Simulation summary

compound & symmetry & case & theory & remark & result \\
\hline
SbB5N6 & Cm & - & LAK & - & directionally averaged hole effective mass (harmonic mean) 1.219 m₀ \\
LaBiAl$_2$O$_6$ & I$\bar{4}$2m, #121 & - & PBEsol & - & directionally averaged hole effective mass (harmonic mean) 1.209 m₀ \\
aluminate sodalite Cd$_4$Al$_6$O$_{12}$S & - & uniaxial strain ∥ [111]: -3% & PBE & doubtful: the result may have an error that comes from the set-up or the analysis & directionally averaged hole effective mass (harmonic mean) 5.958 m₀ \\
Sr2BiNbO6 & Pmm2 & at 8 GPa & PBE & - & directionally averaged hole effective mass (harmonic mean) 0.445 m₀ \\
ordered Si$_{0.25}$Ge$_{0.75}$O$_2$ & C2, #5 & uniaxial strain ∥ [010]: +1% & PBEsol & - & directionally averaged hole effective mass (harmonic mean) 2.750 m₀; E(ε) − E(0) 0.030 meV/atom; uniaxial stress σ (positive in tension) 0.354 GPa \\
MgZn4S5 & R3m & +1.5% biaxial strain in the (0001) plane & PBE+D4 & - & directionally averaged hole effective mass (harmonic mean) 0.451 m₀ \\
In$_3$GaSe$_3$S & P3m1, #156 & - & PBE+D3(BJ) & - & directionally averaged hole effective mass (harmonic mean) 0.175 m₀ \\
Sr$_3$HfTiO$_7$ & I4mm, #107 & - & r²SCAN & - & directionally averaged hole effective mass (harmonic mean) 1.430 m₀ \\